Computed values

QSGW predicts that BeAlAsTe (P3m1) has a minimum direct band gap (QSGW) of 3.23 eV.

QSGW gives BOF (Pca2₁) a minimum direct band gap (QSGW) of 15.01 eV.